DFT results

We ran HSE06 (partly with r2SCAN force constants) + T-matrix and Boltzmann transport on a N_{As} center in zincblende BAs (-1 charge state, 1 unpaired spin, N displaced from the lattice site on relaxation, without phonon-carrier scattering) (remark: the same calculation in r2SCAN missed its lab check on dopants that give free carriers; leaves out scattering by the defect's spin or reorientation; from a small supercell, whose images affect the defect strongly) and found that its defect concentration for a 10% reduction in lattice thermal conductivity at 300 K is 4.6e+17 cm^-3 and its defect concentration for a 50% reduction in lattice thermal conductivity at 300 K is 4.7e+18 cm^-3. When a Bi_{Ga} center in zincblende GaAs in #216 (charge-neutral) is calculated with HSE06 (partly with r2SCAN force constants) + T-matrix and Boltzmann transport (remark: the same calculation in r2SCAN missed its lab check; from a small supercell, whose images affect the defect strongly), the defect concentration for a 10% reduction in lattice thermal conductivity at 300 K is 2.5e+18 cm^-3 and the defect concentration for a 50% reduction in lattice thermal conductivity at 300 K is 6.3e+19 cm^-3. We ran HSE06 (partly with r2SCAN force constants) + T-matrix and Boltzmann transport on a Cuᵢ center in sapphire (Al₂O₃) (q = +1, without phonon-carrier scattering, orientational average) (remark: the same calculation in r2SCAN missed its lab check on dopants that give free carriers; the defect's scattering is probably a little low) and found that its defect concentration for a 10% reduction in lattice thermal conductivity at 300 K is 2.9e+19 cm^-3 and its defect concentration for a 50% reduction in lattice thermal conductivity at 300 K is 4.5e+20 cm^-3. We ran HSE06 (partly with r2SCAN force constants) + T-matrix and Boltzmann transport on a Nb_{In} center in bixbyite In₂O₃ (indium site of C2 point symmetry, charge q = +2, scattering from mobile carriers omitted) (remark: the same calculation in r2SCAN missed its lab check on dopants that give free carriers; the defect's scattering is probably a little low) and found that its defect concentration for a 10% reduction in lattice thermal conductivity at 300 K is 1.3e+20 cm^-3. We ran PBEsol (partly with r2SCAN force constants) + T-matrix and Boltzmann transport on an Y_{Ga} center in zincblende GaP in #216 (charge-neutral) (remark: the same calculation in r2SCAN missed its lab check; from a small supercell, whose images affect the defect strongly) and found that its defect concentration for a 10% reduction in lattice thermal conductivity at 300 K is 9e+17 cm^-3 and its defect concentration for a 50% reduction in lattice thermal conductivity at 300 K is 2.3e+19 cm^-3. We ran r2SCAN + T-matrix and Boltzmann transport on a Pd_{Ge} center in zincblende Ge₀.₅Si₀.₅ (ordered host, defect in charge state 0) (remark: this method missed its lab check; rough, as its electronic state depends on the k-points; the real, disordered material conducts heat much less well; rough, as an atom is too loosely held to be harmonic) and found that its defect concentration for a 10% reduction in lattice thermal conductivity at 300 K is 5.4e+17 cm^-3 and its defect concentration for a 50% reduction in lattice thermal conductivity at 300 K is 1.1e+19 cm^-3. We ran r2SCAN + T-matrix and Boltzmann transport on interstitial F in diamond cubic Si in Fd-3m (charge -1, no free-carrier scattering) (remark: this method missed its lab check on dopants that give free carriers) and found that its defect concentration for a 10% reduction in lattice thermal conductivity at 300 K is 9.9e+18 cm^-3 and its defect concentration for a 50% reduction in lattice thermal conductivity at 300 K is 2.7e+20 cm^-3. When an As_{O} center in β-Ga₂O₃ (3-coordinated O site shared by two Ga tetrahedra, net charge -1, arsenic shifted off the lattice site, phonon–carrier scattering omitted, orientation-averaged) is calculated with PBEsol (partly with r2SCAN force constants) + T-matrix and Boltzmann transport (remark: the same calculation in r2SCAN missed its lab check on dopants that give free carriers; the defect's scattering is probably a little low), the defect concentration for a 10% reduction in lattice thermal conductivity at 300 K is 2.8e+19 cm^-3 and the defect concentration for a 50% reduction in lattice thermal conductivity at 300 K is 4.5e+20 cm^-3.